Calculated properties

* wurtzite AlSb [P63mc], -1.5% biaxial strain in the (10-10) plane: HSE06@PBE calculated band gap 1.43 eV; vs lab value: unstrained AlSb (F-43m): band gap 1.65 eV (300 K)
* TaNbO5 [Pmm2]: DFT-LDA calculated band gap 1.95 eV
* Pb3ZrHf2O9 [Pmm2]: r2SCAN+rVV10 calculated band gap 2.60 eV
* BaSr2Ti3O9 [P4/mmm]: GGA-PBEsol calculated band gap 1.84 eV
* In2GeSiO7 [Cm]: revPBE calculated band gap 2.56 eV
* ScPb2TaO6 [Amm2], +1% uniaxial strain along [001]: PBEsol0 calculated band gap 4.48 eV
* SiGe3 [P3m1], +1.5% biaxial strain in the (0001) plane: PBEsol0 calculated band gap 1.30 eV
* rock-salt CaS, -1.5% biaxial strain in the (001) plane: PBE0 calculated band gap 4.09 eV; vs lab value: unstrained CaS (Fm-3m): band gap 4.4 eV
* Mg2GeSiO6 [R3]: GGA-PBEsol calculated band gap 4.24 eV
* TiZn [P-6m2]: PW91 calculated band gap 0.00 eV
* CrPS4, two-dimensional structure: HSE calculated band gap 2.16 eV
* Na2MgZnAs2 [P-4m2]: r²SCAN calculated band gap 1.08 eV